Calculated properties

Formula	Case	Method	Remark	eQV_zz/h at the ¹⁷O nucleus [MHz]	Voronoi atomic spin population ρ [electrons]
monoclinic HfO2	interstitial Cu atom paired with substitutional Zr on the Hf site, charge 0, spin 1/2, about C1 symmetry, nucleus: O with 3 Hf at 2.10 to 2.29 Å, 1 Cu at 2.19 Å and 1 Zr at 2.24 Å, 2.24 Å from the atom with the most spin	r²SCAN on HSE06 geometries	this charge is never the stable one	1.30	0.073